Calculations on the (11-20) surface of Li2BaSrSb2 [P-3m1] (9.7 Å film) with HSE06 yield a calculated bandgap energy of 1.5 eV.
Calculations on ZrTi2Nb6 [C2/m] with HSE12s+SOC yield a calculated bandgap energy of 0.0 eV.
With HISS+SOC, we obtain for the (001) surface of Ba2PN3 [P-1] (18.8 Å thick) a calculated bandgap energy of 3.2 eV.
With PBEsol, we obtain for zircon-type PrCrO4 a calculated bandgap energy of 0.0 eV.
With PBEsol+DMFT, we obtain for RuBi2 [Pnnm] a calculated bandgap energy of 0.0 eV.
Calculations on Co3NiB4 [Cm] with HSE06 yield a calculated bandgap energy of 0.0 eV.
With r2SCAN, we obtain for the (110) surface of anatase HfO2 [I4_1/amd] (8.4 Å thick) a calculated bandgap energy of 4.4 eV. Experiment gives bulk HfO2 (phase not stated) a band gap of 5.65 eV (indirect).
With HSE06, we obtain for the (11-20) surface of LaYAsSb [R3m] (4.3 Å film) a calculated bandgap energy of 1.4 eV.
With r2SCAN, we obtain for the (100) surface of PtNi8 [I4/mmm] (15.0 Å thick) a calculated bandgap energy of 0.0 eV.
Calculations on the (110) surface of CoNi2Sn4 [C2/m] (7.6 Å thick) with HSE03 yield a calculated bandgap energy of 0.0 eV.
With HSE06, we obtain for ordered ZrIn0.5Al0.5 [I4/mmm] a calculated bandgap energy of 0.0 eV.
With r2SCAN, we obtain for the (10-10) surface of Mn3Cu4Ge2 [P-62m] (12.0 Å thick) a calculated bandgap energy of 0.0 eV.